Simulation summary

Task: estimate the r²SCAN result for bilayer Ruddlesden-Popper Sr3Mo2O7.
Answer: largest hopping integral in the frontier d bands 0.419 eV, on-site energy spread within the frontier d manifold 0.03 eV, energy width W of the d bands nearest the Fermi level 3.70 eV and number of dimensions spanned by the strong hopping paths 2